{"formula": "CsDySb2Te5", "sg": "Pnma", "xc": "Boltzmann equation in r2SCAN+rVV10", "share of the lattice thermal conductivity that is tunnelling between modes in r2SCAN with dispersion forces at 300 K [%]": 27, "ratio of the best direction's lattice thermal conductivity to the worst's at 300 K by the Boltzmann equation in r2SCAN": 3.39, "lattice thermal conductivity in its worst direction at 300 K by the Boltzmann equation in r2SCAN [W/(m K)]": 0.33, "mean width of the phonons, as a share of their frequency, in r2SCAN with dispersion forces at 300 K [%]": 3.6, "mean lattice thermal conductivity at 300 K by the Boltzmann equation in r2SCAN [W/(m K)]": 0.69}